gaseous HfF2
functional: ωB97M-V//PBE0-D3(BJ)
ground-state 2S+1: 1

gaseous Ti(NMe2)2
functional: ωB97M-V//PBE0-D3(BJ)
ground-state 2S+1: 3